- LaNi2Ga, (10-10) film, about 11 Å thick (on the ordered crystal's own axes), with Ce for the outermost La: r²SCAN net magnetic moment μ 0.06 μB per atom
- Mn₂Pt₆Ni [Fmmm], (001) slab, slab thickness = 17.4 Å: LDA (remark: not the ground state) net magnetic moment μ 0.88 μB per atom
- Pt₄Ag, (101) thin film, thickness ≈ 10 Å, indexed as {531} in the underlying cubic cell, Rh substituted for the outermost Pt: r²SCAN (remark: doubtful) net magnetic moment μ 0.37 μB per atom
- Ti₃Rh₆FeCo₂ [C2/m]: r²SCAN (remark: not the ground state; doubtful: it relaxed to a cell whose proportions differ from the given one's by over 8%) net magnetic moment μ 0.73 μB per atom